Calculated properties

Compound & Case & Theory & Remark & Result \\
\hline
In at the Σ19 (116)[1-10] symmetric tilt grain boundary in bcc Mo & one solute atom per 0.61 nm² & RPBE & only its sign in r2SCAN was checked against measurements & Rice-Wang change in the work of separation per solute atom (negative if embrittling) (solute left where the cleavage finds it) -0.89 eV \\
F atom in an interstitial site at the Σ5 (210) symmetric tilt grain boundary with tilt axis [001] in L12 Al3Sc & one solute atom per 1.12 nm² & RPBE & not checked against measurements; on the faces it's nearly two separate defects & Rice-Wang change in the work of separation per solute atom (negative if embrittling) (solute at its most stable site on either fracture surface) -1.77 eV \\
Co at the coincidence interface of Mo(110) with N-terminated TiN(111) & one solute atom per 0.98 nm², matched at 14:13 surface cells, rotated by 0.8°, TiN strained by 0.2% and -2.7% & r2SCAN & this method missed its lab check; an idealized interface, with no sites tried inside the TiN; the fracture surfaces are metastable & Rice-Wang change in the work of separation per solute atom (negative if embrittling) (solute on the TiN fracture surface) -1.20 eV; change in the work of separation per area (solute on the TiN fracture surface) -0.20 J/m² \\
Ta in place of Al at the Σ = 5 (310) symmetric tilt grain boundary (tilt axis [001]) in θ-CuAl2 & one solute atom per 0.91 nm² & PBEsol & not checked against measurements & Rice-Wang change in the work of separation per solute atom (negative if embrittling) (solute at its most stable site on either fracture surface) 0.29 eV \\